Task: estimate the r2SCAN+rVV10 result for monoclinic InPtK (space group P21/c).
Answer: average volume per atom 28.0 Å^3/atom